Compound, Space group, Theory, Result
Sc₂VInC, P4/mmm, r2SCAN meta-GGA, shear elastic modulus 86.9 GPa; elastic modulus 208 GPa; Poisson's ratio 0.20; density 5.21 g/cm3; bulk modulus B 113 GPa; Ranganathan–Ostoja-Starzewski anisotropy index 0.23
VFe₄Pd, F-43m, r2SCAN meta-GGA, "ε″ (interband, 0.5 eV) 44; ε″ (interband, 0.75 eV) 65; ε″ (interband, 1 eV) 67; ε″ (interband, 1.25 eV) 46; ε″ (interband, 1.5 eV) 33; ε″ (interband, 2 eV) 25"